First-principles data

At the HSE06-D3(BJ)//r²SCAN+rVV10 level, the reaction OH* + OctPO3H2 → C8H18O3P* + H2O (with further changes of bonds; OctPO3H2 = octylphosphonic acid) on amorphous HfO₂ film surface with an areal OH density of 6.7/nm² (2.39 nm² supercell) (remark: not checked against measurements; one patch of a glass that a learned potential made; the gaseous product is hardly bound there) shows a ΔE, separated reactants → adsorbed products of -2.47 eV.